| Compound | Space group | Theory | Volume [Å³ per atom] |
|---|---|---|---|
| HfV3 | Cmmm | DFT-PBE | 15.7 |